Crystal; Space group; Method; ρ [g/cm³]; Average nearest-neighbor distance ⟨d_NN⟩ [Å]; Lattice parameter along the a axis [Å]; b [Å]; Unit cell dimension c [Å]; β angle of the conventional unit cell [degrees]
monoclinic NbS4Y; C2/c, no. 15; r2SCAN; 3.951; 2.443; 7.870; 13.49; 6.138; 126.9